DFT results

Within one-shot HSE06 on r2SCAN+rVV10 orbitals and geometries, a free-standing (001) slab of antipolar orthorhombic (Pbca) HfO2 with 4 cation layers (Miller indices referred to a 10.0 × 5.2 × 5.0 Å cell, clean surface) (remark: not checked against measurements) is found to have a surface energy per unit area (mean of both faces) of 1.75 J/m², a ΔE vs. bulk monoclinic (P21/c) of 766.2 meV per cation and an energy of the parent bulk crystal relative to the bulk monoclinic (P21/c) phase of 56.9 meV per cation. a free-standing (112) film of 8 cation layers cut from tetragonal (P42/nmc) ZrO2 (indexed on a 3.6 × 3.6 × 5.2 Å cell, 1×2 cell, bare) was studied in one-shot HSE06 on r2SCAN+rVV10 orbitals and geometries (remark: not checked against measurements; it may have no barrier to the lower form; only metastable), where its surface energy per unit area (mean of both faces) equals 1.53 J/m² and its ΔE vs. bulk monoclinic (P21/c) equals 539.6 meV per cation. a free-standing (-101) film of 8 cation layers cut from monoclinic (P21/c) Hf0.5Zr0.5O2 (Hf and Zr in alternate planes, with 3 HCl taken up on each face per 35 Å² cell) was studied in LDA on r2SCAN+rVV10 geometries (remark: not checked against measurements), where its surface energy per unit area (mean of both faces, relative to the crystal and free HCl at 0 K) equals -0.61 J/m², its energy with respect to the bulk monoclinic (P21/c) phase and isolated HCl at 0 K equals -166.3 meV per cation and its ΔE per adsorbed HCl with respect to the clean film (negative when adsorption is favored) equals -1.594 eV. Within HSE06 on r2SCAN+rVV10 geometries, the 6-cation-layer free-standing (10-10) slab of hexagonal wurtzite AlN (P63mc) (in-plane cell optimized, areas taken as A_0 (as cut), no surface passivation) (remark: not checked against measurements) is found to have a surface energy per unit area (mean of both faces) of 2.34 J/m², an energy above the bulk wurtzite phase (P63mc) of 375.7 meV per cation and an absolute vacuum-level difference between the two surfaces of 0.00 eV.